First-principles data

Compound, Symmetry, Functional, Result
Ti2NbRh3, P4/mmm, r2SCAN, Ti–Rh nearest-neighbor distance 2.60 Å; Nb–Rh nearest-neighbor distance 2.86 Å
NiAgSb4, P21/c, r2SCAN, Ni–Sb nearest-neighbor distance 2.54 Å; Ag–Sb nearest-neighbor distance 2.77 Å